{"compound": "MgO4V2", "space_group": "I4_1/amd, #141", "system": "tantalum substitutional on magnesium (Ta_Mg), site fraction 1/4", "method": "r²SCAN", "remark": "not the ground state; doubtful: the cell's symmetry or starting geometry may have kept it from a lower structure", "energy of substitution [eV]": 2.50}
{"compound": "BN2Sc", "space_group": "P3m1, #156", "method": "GGA-PBEsol", "average volume per atom [Å^3/atom]": 10.0}
{"compound": "O6Si2Zr", "space_group": "C2/c, #15", "method": "GGA-PBEsol", "remark": "without LO-TO splitting", "top zone-centre optical mode [cm⁻¹]": 1081}
{"compound": "HLi3O4Te", "space_group": "P2_1/m, #11", "system": "neutral oxygen vacancy (V_O) (next to 1 H), supercell size: 36 atoms, reference: pure elements", "method": "rVV10", "formation energy [eV]": 4.18}
{"compound": "(100)-oriented GeIrMg surface", "space_group": "P4/nmm, #129", "system": "slab thickness = 6.1 Å", "method": "r²SCAN", "average nearest-neighbor distance ⟨dNN⟩ [Å]": 2.544, "slab thickness between the outermost nuclei [Å]": 4.625, "shortest interatomic contact [Å]": 2.415}
{"compound": "(010)-oriented In5LaRh6 surface", "space_group": "Cmmm, #65", "system": "slab thickness = 6.8 Å", "method": "HSE", "remark": "doubtful", "electronic DOS in a window of about ±0.2 eV centered on the Fermi energy [states/eV per atom]": 0.538}
{"compound": "Fe4NiPt", "space_group": "Pmmm, #47", "method": "GGA-PBEsol", "remark": "doubtful", "ΔHf [eV/atom]": 0.00}
{"compound": "BaCa2F18Ti3", "space_group": "Immm, #71", "method": "GGA-PBEsol", "remark": "doubtful: the cell and its end members may not have kept one structure", "energy relative to the composition-weighted average of BaTiF6 and CaTiF6 in their Fm-3m forms [meV per atom]": 16.34}
{"compound": "MgN2Zr", "space_group": "I4_1/amd, #141", "method": "r²SCAN", "average volume per atom [Å^3/atom]": 11.4}
{"compound": "hexagonal Laves phase V2Zr", "method": "GGA-PBEsol", "electronic DOS in a window of about ±0.4 eV centered on the Fermi energy [states/eV per atom]": 1.553}
{"compound": "AlGa6N7", "space_group": "I-4m2, #119", "system": "carbon substitutional on nitrogen (C_N) (site 2 of 4), 14.3% C substitution", "method": "HSEsol", "computed HOMO-LUMO gap [eV]": 0.000}
{"compound": "Sr3CaFe4O12", "space_group": "P4/mmm", "system": "neutral O vacancy (site 2 of 3), 40-atom cell", "method": "GGA-PBEsol", "remark": "doubtful", "M_tot per cell [μ_B]": 27.04}
{"compound": "Ag2Sr3", "space_group": "R-3, #148", "system": "barium substitutional on strontium (Ba_Sr) (14-fold site), 11.1% Ba substitution", "method": "HISS", "electronic DOS in a window of about ±0.4 eV centered on the Fermi energy [states/eV per atom]": 0.650}
{"compound": "ordered Ga0.625Al0.375P", "space_group": "Cm, #8", "system": "neutral gallium vacancy (V_Ga) (site 1 of 5), cell size N_atoms = 32", "method": "HSE", "remark": "doubtful: the moment doesn't fit the electron count, so bands are partly filled on this k-mesh", "computed largest Eg near the Fermi energy [eV]": 1.100, "computed HOMO-LUMO gap [eV]": 0.000, "M_tot per cell [μ_B]": 1.5, "maximum site-projected spin moment [μ_B]": 0.311}
{"compound": "(001)-oriented O4SnZr surface", "space_group": "C2/c, #15", "system": "slab thickness = 7.6 Å", "method": "HISS", "remark": "doubtful: it includes the strain energy of another functional's geometry", "surface energy σ [J/m²]": 1.34}
{"compound": "B1 NZr", "method": "r²SCAN+SOC", "electronic DOS in a window of about ±0.4 eV centered on the Fermi energy [states/eV per atom]": 0.321}